DFT results

initially clean Mo(100) after adsorption of 10.1 S atoms per nm², cell area 0.79 nm²; r2SCAN+rVV10 (remark: from a provisional projection; r2SCAN+rVV10's magnetism here may be an artefact); initial mean ICOHP of intact Mo–Mo backbonds, surface Mo later bonded to 4 added S -2.18 eV; average back-bond ICOHP to Mo after surface modification (unbroken bonds, surface Mo with 4 added S) -1.43 eV
gas-phase dissociation Hf(EtCp)(NMe2)⁺ (rearranged) → Hf(EtCp) + NMe2⁺; ωB97M-V//ωB97X-D3(BJ) (remark: not checked against measurements; a ground state's spin is unsure; the ion is taken intact, though it has a lower isomer); fragmentation energy at 0 K 7.50 eV
surface step cyclo[C(CH2CH3)(SiI2)CHCHCHCH]* → cyclo[C(CH2CH3)(SiI)CHCHCHCH]* + I* on the Ni-terminated δ-Ni2Si(100) surface, axes b < a < c; RPBE//rev-vdW-DF2; barrier height from the adsorbed reactant to the transition state 0.20 eV
(101) surface of α-cristobalite SiO2 with a single-silanol density of 4.9 nm⁻², N atom (in a molecule with no bond to the surface; bonded to H and 2 Si; accepting an H bond from O) of intact adsorbed SiMe3(NHSiMe3), surface coverage 0.61 nm⁻²; PBEsol ΔSCF on r2SCAN+rVV10 geometries (remark: not checked against measurements); core-level N 1s binding-energy shift (relative to N bonded to H and 2 Si in gaseous SiMe3(NHSiMe3)) 0.45 eV
LuPb3 (Pm-3m), r2SCAN structure; r2SCAN + Boltzmann transport with a constant relaxation time (remark: this method missed its lab check on Hall coefficients for a constant mean free path); ordinary Hall coefficient for ωcτ ≪ 1 at 295 K (RH < 0 for electrons) 1.00 ×10⁻¹⁰ m³/C
InGaZnO4 (amorphous, quench rate = 3 K/ps), O atom (bonded to 1 Ga and 3 Zn; 3.79 Å from the defect) at an O vacancy holding one H (charge -1; as H on metal; the missing O was bonded to 2 In and 1 Zn; nearest metals In at 1.8 Å, In at 1.8 Å, Zn at 2.0 Å, Ga at 3.0 Å and Ga at 3.4 Å); LAK on r2SCAN geometries (remark: such values missed their lab check; a learned potential made the glass; metals trap two of the electrons, and in HSE06 such forms are almost never as stable as charge +1); ¹⁷O C_Q -3.68 MHz
amorphous indium gallium zinc oxide with an atomic ratio of In:Ga:Zn = 2:2:1, Zn atom (neighbours O at 1.88, 2.01 and 2.14 Å; H at 1.61 Å; nearest metal In at 3.27 Å; 1.61 Å from the defect) at interstitial H (charge -1; as H on metal; nearest metals Zn at 1.6 Å, In at 2.1 Å, Ga at 2.7 Å, In at 2.8 Å and In at 3.3 Å); HSE06 on r2SCAN geometries (remark: such values missed their lab check; a learned potential made the glass; usually not the lowest form at this charge; includes a lasting rearrangement of the glass); ⁶⁷Zn C_Q -28.4 MHz; quadrupole asymmetry parameter η 0.65
organosilicate glass (SiCOH) with CH2 as a quarter of its bridges (modelled as Si32C16O48H32), reaction Si-O + HF → Si-F + H-O of one molecule with one Si-O bond, at one 1.63 Å bond picked for a low transition state, with the attacked Si bonded to 3 O and 1 C, and the leaving O to 2 Si at an angle of 138° to the bond; r2SCAN on r2SCAN+rVV10 geometries (remark: not checked against measurements; the glass is a bond-switching model); pre-reaction complex (PRC) formation energy from the free gas molecule and the empty glass host -0.37 eV
anatase-type TiO2 containing 2 interstitial H and 1 Ti-site Be for every 8 formula units, stress-free P1 structure, lowest-energy arrangement identified, parent anatase axes, a ≤ b; PBEsol (remark: not checked against measurements); unit cell parameter a 3.648 Å; unit-cell dimension b 3.821 Å; cell length c 9.668 Å; V_cell/Z 33.67 Å³; largest deviation of α, β or γ from 90° 1.9 degrees
wurtzite ZnO doped with 16.7% Be on the cation sites, zero stress, single Zn40Be8O48 SQS, monodomain state; LDA (remark: the same calculation in r2SCAN+rVV10 missed its lab check); piezoelectric charge constant d33 8.9 pm/V; piezoelectric charge constant d31 -4.6 pm/V; piezoelectric charge constant d15 -10.4 pm/V; d33,f piezo coefficient of a clamped thin film (c-axis direction) 4.64 pm/V
Pb2ZrTiO6 (R3m), Mo on Pb's site, on the 3a site with 9 O neighbours at a mean 2.77 Å; r2SCAN with HSE06 band edges (remark: a lower state may be missing; such peaks were too low in GaN); free-to-bound emission peak (radiative electron capture, initial q = +4) 1.12 eV
splitting of a free GaBrI molecule into neutral GaI and Br fragments; PBE0-D3(BJ)//ωB97X-D3(BJ) (remark: not checked against measurements); bond dissociation energy at 0 K 1.77 eV
Hf(NEtMe)4 adsorbed on bare AlN(10-10), associative (non-dissociative) adsorption at 0.59 nm⁻²; HSE06-D3//r2SCAN+rVV10 (remark: not checked against measurements; partly dissociated, with a bond stretched by over 18%; at best metastable, as a reacted form is lower in r2SCAN+rVV10); binding energy to the surface (negative if bound) -5.94 eV
AlH(CH3)2 + CH3 → Al(CH3)2 + CH4 (abstraction, gas phase); PW6B95-D3(BJ)//ωB97X-D3(BJ); ΔH of reaction at 298 K -89.1 kJ mol⁻¹
the reaction CoCp(CO)2* + H* → Co(CO)2* + CpH* on Co/Si-terminated CoSi2(110); optB88-vdW//rev-vdW-DF2 (remark: the same calculation in rev-vdW-DF2 missed its lab check; the saddle is only one stage's, and another may be higher; DFT didn't follow the whole path); energy barrier measured from the isolated adsorbed reactants 0.76 eV
second transition state for Si–O bond breaking in aqueous SiO2 etching by H2O with the aid of HF (cluster model Si(OSiH3)2(OH)-OSiH3), 3 further explicit waters, etchant at 1 mol/L, associative path; at this point: Si-O breaks and 2 H transfers; B3LYP-D4/C-PCM; Si–O(leaving group) distance 1.874 Å; modulus of the imaginary frequency ωi 479 cm⁻¹